DFT (PBEsol) predicts that TaIrZn [Imm2] (on the lattice of TaIrAu) has a lowest optical phonon at the zone centre (negative if imaginary) of 83.09 cm⁻¹.
rev-vdW-DF2 gives Y3Au3Ag3Al2Ga [Imm2] (+3.6% uniaxial strain along [001]) a density of states within about 0.4 eV of the Fermi level of 0.376 states/eV per atom.
r2SCAN meta-GGA gives rock-salt ScSe (under biaxial strain of -1% in the (001) plane) a density of states within about 0.2 eV of the Fermi level of 0.587 states/eV per atom, a mean Fermi velocity of 6.746 10⁵ m/s, an energy relative to the unstrained cell of 3.069 meV/atom and a mean in-plane stress, positive in tension of -2.500 GPa.
DFT (PBEsol) gives Mn2Fe4AlIn5 [I4/mmm] a net magnetic moment of 1.17 μB per atom.
vdW-DF2 gives MgLaAu2Zn2 [P-3m1] an elastic constant C33 of 74.56 GPa, an elastic constant C44 of 5.72 GPa and a Poisson's ratio (Hill average) of 0.399.
r²SCAN+rVV10 gives TiWS2Te2 [P-6m2] a lowest optical phonon at the zone centre (negative if imaginary) of 30.57 cm⁻¹.
OFR2 gives PbZn3TeSSe2 [Cm] a hole mass (harmonic mean over directions) of 0.701 m_e.
r2SCAN meta-GGA predicts that Ga4AlP2Bi3 [Cm] has a mean distance from Bi to its 4 nearest neighbours of 2.704 Å.
HSE06 hybrid DFT gives MoW3N8 [P-6m2] a volume of 9.3 Å³ per atom.
TM gives TiMnIrSn [F-43m] a volume of 14.8 Å³ per atom.
r2SCAN meta-GGA gives Cs2TaOBrCl4 [I4mm] a computed smallest direct gap of 2.706 eV.
DFT (PBEsol) gives RuIr2 [P-3m1] a lattice constant a of 2.694 Å, a lattice constant c of 6.604 Å, a density of 19.43 g/cm³ and a mean distance to the nearest neighbour of 2.668 Å.
r2SCAN meta-GGA gives Mn6Se4TeS [Cm] a formation energy of -0.85 eV per atom.
r2SCAN meta-GGA predicts that Sr3CoO6 [C2/m] has a density of states within about 0.2 eV of the Fermi level of 0.533 states/eV per atom, a spin polarisation near the Fermi level of -99.99 % and a largest spin moment on one atom of 1.780 μB.
r2SCAN meta-GGA gives Ta4C2PS [P-6m2] a volume of 13.6 Å³ per atom.
r²SCAN+SOC gives Li4SrAs2 [R-3m] a hole mass (harmonic mean over directions) of 0.377 m_e.
DFT (PBEsol) predicts that AlIn3NP2As [Pm] has a density of states within about 0.4 eV of the Fermi level of 0.091 states/eV per atom, a highest zone-centre vibration of the computed cell of 462.4 cm⁻¹ and an energy of mixing from Al4NP2As and In4NP2As in the Pm structure of 51.31 meV/atom.
PET-OMat-S (machine-learned potential) gives ZrNbBi [I4/mmm] an elastic constant C44 of 2.59 GPa and a Poisson's ratio (Hill average) of 0.428.
r²SCAN+rVV10 gives HfZrMn2Fe2P4 [C222] a formation energy of -0.79 eV per atom.
HSE06 hybrid DFT gives Hg3ZnS2Se2 [Cmm2] a mean electron effective mass of 0.06 electron masses.
r²SCAN+SOC gives cubic TiF3 a net magnetic moment of 0.25 μB per atom.
DFT (PBEsol) gives HfTaNbRu3 [P4mm] a density of states within about 0.2 eV of the Fermi level of 0.844 states/eV per atom, a shear modulus (Hill average) of 80.07 GPa, a Young's modulus (Hill average) of 216.2 GPa, an elastic constant C11 of 370.6 GPa, an elastic constant C12 of 158.0 GPa and an elastic constant C13 of 202.0 GPa.
PET-MAD-S 1.6 (machine-learned potential) gives Li6TePo2 [Immm] a formation energy of -1.07 eV per atom.
DFT (PBEsol) gives Mg3ZnS4 [I-42m] a lowest optical phonon at the zone centre (negative if imaginary) of 106.6 cm⁻¹, a mean electronic relative permittivity of 4.559, a long-wavelength refractive index (mean over directions) of 2.135 and a birefringence (extraordinary less ordinary index) of 0.001.
DFT (PBEsol) gives RuCoGaGe [F-43m] (remark: without LO-TO splitting) a highest zone-center phonon frequency of 218 cm⁻¹.
r2SCAN meta-GGA predicts that Cu2CdSiSe4 [Pmn21] (+3% uniaxial strain along [010]) has a computed band gap of 0.77 eV.
DFT (PBEsol) predicts that SnZrSe4 [I-4] has a bulk modulus of 13 GPa.
r2SCAN meta-GGA gives TlTaF6 [Fm-3m] a static dielectric constant of 5.6.
HSE06 hybrid DFT predicts that YGe2 [I4/mmm] has a computed band gap of 0.00 eV. As measured, YGe2 (Cc (tetragonal), I41/amd) has a band gap of 0 eV (a metal, no gap).
DFT-LDA predicts that CsBaSbBr6 [P312] (remark: doubtful: it relaxed to a cell whose proportions differ from the given one's by over 8%) has a formation energy of -1.66 eV per atom.
HISS gives SrAg2InGe [Imm2] a volume of 23.6 Å³ per atom.
r2SCAN meta-GGA predicts that MoNbAl6 [Cmmm] has a formation energy of -0.39 eV per atom.